Computed values

Compound  Symmetry  System  Method  Remark  Result
amorphous InGaZnO4 (cooled at 270 K/ps)  -  O atom (bonded to 2 In and 1 Ga; 3.56 Å from the defect) at interstitial H (charge +1; as a hydroxyl; nearest metals Ga at 2.4 Å, Zn at 2.6 Å, Ga at 2.6 Å, In at 2.7 Å and In at 2.7 Å)  HSE06 on r²SCAN geometries  such values missed their lab check; a learned potential made the glass  quadrupole coupling C_Q of ¹⁷O 5.06 MHz
quartz (SiO2)  P3221  silver in an interstitial position  r²SCAN with HSE06 band edges  a lower state may be missing; the carriers may be the host's own; a charge may not be stable; a further charge may be stable  highest stable charge 2 e